{"compound": "TaSbO₅", "space_group": "I4mm", "method": "PBEsol", "electron effective mass [m_e]": 0.98}
{"compound": "ordered Hf₀.₇₅Zr₀.₂₅O₂", "space_group": "Amm2", "system": "+2.25% shear strain between [010] and [100]", "method": "PBEsol", "electron effective mass [m_e]": 0.89}
{"compound": "GeBr4", "space_group": "P-43m", "system": "+4.5% biaxial strain in the (001) plane", "method": "rev-vdW-DF2", "remark": "doubtful", "electron effective mass [m_e]": 0.58}
{"compound": "Zr₂Si₂SO₇", "space_group": "Cm", "method": "LDA", "electron effective mass [m_e]": 1.73}